Computed values

| Crystal | System | Method | Remark | Result |
|---|---|---|---|---|
| Al-doped Si<sub>3</sub>Ge (P-4m2, 0.694% of Si sites substituted, 2.5×10²⁰ cm⁻³) | ordered alloy, periodic array of neutral dopants, site beside 2 Si and 2 Ge, at the undoped r2SCAN lattice, site symmetry mm2, no spin-orbit coupling | TASK on r2SCAN geometries | the same calculation in HSE06 missed its lab check; another form is close in energy, and other methods may prefer it | optical effective mass along c (undoped host with as many holes in rigid bands) 0.284 m_e; optical effective mass perpendicular to c (undoped host with as many holes in rigid bands) 0.287 m_e |
| P6₃mc phase of GaN with 2.08% of its nitrogen atoms replaced by selenium (9.2×10²⁰ cm⁻³) | neutral dopants arranged periodically, fixed undoped r2SCAN cell, without spin-orbit interaction | TASK on r2SCAN geometries | the same calculation in HSE06 missed its lab check | optical effective mass along c (undoped host with as many electrons in rigid bands) 0.374 m_e; optical effective mass perpendicular to c (undoped host with as many electrons in rigid bands) 0.425 m_e |
| InGaZnO4 (R3m) with Ta on 11.1% of the Ga sites (1.4×10²¹ cm⁻³) | crystal with Ga and Zn in separate layers, periodic array of neutral dopants, at the undoped r2SCAN lattice, no spin-orbit coupling | HSE06 on r2SCAN geometries | this method missed its lab check | optical effective mass along c (undoped host with as many electrons in rigid bands) 1.05 m_e; optical effective mass perpendicular to c (undoped host with as many electrons in rigid bands) 0.514 m_e |
| 2H-MoTe2 (P63/mmc) with Nb on 12.5% of the Mo sites (1.6×10²¹ cm⁻³) | bulk layered crystal, periodic array of neutral dopants, at the undoped r2SCAN+rVV10 lattice, no spin-orbit coupling | TASK on r2SCAN+rVV10 geometries | the same calculation in HSE06 missed its lab check | optical effective mass along c (undoped host with as many holes in rigid bands) 2.56 m_e; optical effective mass perpendicular to c (undoped host with as many holes in rigid bands) 1.01 m_e |
| P6₃mc phase of GaN with 1.39% of its nitrogen atoms replaced by oxygen (6.1×10²⁰ cm⁻³) | neutral dopants arranged periodically, fixed undoped r2SCAN cell, without spin-orbit interaction | LAK on r2SCAN geometries | the same calculation in HSE06 missed its lab check | optical effective mass along c (undoped host with as many electrons in rigid bands) 0.346 m_e; optical effective mass perpendicular to c (undoped host with as many electrons in rigid bands) 0.388 m_e |
| P6₃mc phase of ZnO with 2.08% of its zinc atoms replaced by hafnium (8.8×10²⁰ cm⁻³) | neutral dopants arranged periodically, fixed undoped r2SCAN cell, without spin-orbit interaction | HSE06 on r2SCAN geometries | this method missed its lab check | optical effective mass along c (undoped host with as many electrons in rigid bands) 0.482 m_e; optical effective mass perpendicular to c (undoped host with as many electrons in rigid bands) 0.501 m_e |
| 4H-SiC (P63mc) with P on 0.781% of the Si sites (3.8×10²⁰ cm⁻³) | periodic array of neutral dopants, site beside 4 C (quasi-cubic), at the undoped r2SCAN lattice, site symmetry 3m, no spin-orbit coupling | TASK on r2SCAN geometries | the same calculation in HSE06 missed its lab check; another form is close in energy, and other methods may prefer it | optical effective mass along c (undoped host with as many electrons in rigid bands) 0.404 m_e; optical effective mass perpendicular to c (undoped host with as many electrons in rigid bands) 0.384 m_e |
| InGaZnO4 (R3m) with Sn on 11.1% of the In sites (1.4×10²¹ cm⁻³) | crystal with Ga and Zn in separate layers, periodic array of neutral dopants, at the undoped r2SCAN lattice, no spin-orbit coupling | LAK on r2SCAN geometries | the same calculation in HSE06 missed its lab check | optical effective mass along c (undoped host with as many electrons in rigid bands) 0.518 m_e; optical effective mass perpendicular to c (undoped host with as many electrons in rigid bands) 0.444 m_e |
| InGaZnO4 (R3m) with Al on 11.1% of the Zn sites (1.4×10²¹ cm⁻³) | crystal with Ga and Zn in separate layers, periodic array of neutral dopants, at the undoped r2SCAN lattice, no spin-orbit coupling | DFT-r2SCAN | the same calculation in HSE06 missed its lab check | optical effective mass along c (undoped host with as many electrons in rigid bands) 0.519 m_e; optical effective mass perpendicular to c (undoped host with as many electrons in rigid bands) 0.444 m_e |
| Hf-substituted InGaZnO<sub>4</sub> (R3m, 11.1% of the Zn sublattice, 1.4×10²¹ cm⁻³) | Ga and Zn ordered into separate layers, periodic impurities in the neutral charge state, lattice vectors from r2SCAN before doping, SOC off | LAK on r2SCAN geometries | the same calculation in HSE06 missed its lab check | optical effective mass along c (undoped host with as many electrons in rigid bands) 0.957 m_e; optical effective mass perpendicular to c (undoped host with as many electrons in rigid bands) 0.535 m_e |
| GaN (space group P63mc) doped with 2.7×10²¹ cm⁻³ Be (6.25% of the Ga sublattice) | neutral dopants arranged periodically, fixed undoped r2SCAN cell, without spin-orbit interaction | TASK on r2SCAN geometries | the same calculation in HSE06 missed its lab check | optical effective mass along c (undoped host with as many holes in rigid bands) 1.37 m_e; optical effective mass perpendicular to c (undoped host with as many holes in rigid bands) 1.39 m_e |
| niobium-doped 2H-MoSe<sub>2</sub> (P63/mmc) at a doping concentration of 2.0×10²¹ cm⁻³ (12.5% of Mo sites) | layered bulk crystal, periodic neutral dopants, pristine r2SCAN+rVV10 cell, no SOC | LAK on r2SCAN+rVV10 geometries | the same calculation in HSE06 missed its lab check | optical effective mass along c (undoped host with as many holes in rigid bands) 1.57 m_e; optical effective mass perpendicular to c (undoped host with as many holes in rigid bands) 0.903 m_e |
| niobium-doped 2H-MoS<sub>2</sub> (P63/mmc) at a doping concentration of 2.3×10²¹ cm⁻³ (12.5% of Mo sites) | layered bulk crystal, periodic neutral dopants, pristine r2SCAN+rVV10 cell, no SOC | TASK on r2SCAN+rVV10 geometries | the same calculation in HSE06 missed its lab check | optical effective mass along c (undoped host with as many holes in rigid bands) 1.17 m_e; optical effective mass perpendicular to c (undoped host with as many holes in rigid bands) 0.853 m_e |
| W-substituted InGaZnO<sub>4</sub> (R3m, 25% of the In sublattice, 3.1×10²¹ cm⁻³) | Ga and Zn ordered into separate layers, periodic impurities in the neutral charge state, lattice vectors from r2SCAN before doping, SOC off | TASK on r2SCAN geometries | the same calculation in HSE06 missed its lab check; dopant states pin the Fermi level, so the carrier count is an estimate | optical effective mass along c (undoped host with as many electrons in rigid bands) 0.317 m_e; optical effective mass perpendicular to c (undoped host with as many electrons in rigid bands) 0.318 m_e |
| P6₃mc phase of GaN with 2.08% of its nitrogen atoms replaced by tellurium (9.2×10²⁰ cm⁻³) | neutral dopants arranged periodically, fixed undoped r2SCAN cell, without spin-orbit interaction | TASK on r2SCAN geometries | the same calculation in HSE06 missed its lab check | optical effective mass along c (undoped host with as many electrons in rigid bands) 0.374 m_e; optical effective mass perpendicular to c (undoped host with as many electrons in rigid bands) 0.425 m_e |
| Si3Ge (P-4m2) with Ga on 4.17% of the Si sites (1.5×10²¹ cm⁻³) | ordered alloy, periodic array of neutral dopants, site beside 2 Si and 2 Ge, at the undoped r2SCAN lattice, site symmetry mm2, no spin-orbit coupling | LAK on r2SCAN geometries | the same calculation in HSE06 missed its lab check; another form is close in energy, and other methods may prefer it | optical effective mass along c (undoped host with as many holes in rigid bands) 0.390 m_e; optical effective mass perpendicular to c (undoped host with as many holes in rigid bands) 0.388 m_e |